GFN1-xTB (tight binding) gives zinc-blende AlP in F-43m an atomic volume of 21 Å3/atom.
DFT-r2SCAN predicts that Ag2Ni3Co in P2/m has an atomic volume of 13 Å3/atom.
DFT-PBEsol gives Li2TlAsI6 in R-3 an atomic volume of 36 Å3/atom.
SevenNet-0 (machine-learned potential) gives SnSi3 in Cm (under biaxial strain of +1.5% in the (001) plane) an atomic volume of 24 Å3/atom.
optB88-vdW predicts that Zr6AlSn in P4/mmm has an atomic volume of 22 Å3/atom.
DFT-r2SCAN gives Pb2Cd2SSe3 in P3m1 an atomic volume of 32 Å3/atom.
SevenNet-l3i5 (machine-learned potential) predicts that Ta2YSi2C in P4/mmm has an atomic volume of 17 Å3/atom.
DFT-PBEsol predicts that NbW2C2Si in Amm2 has an atomic volume of 12 Å3/atom.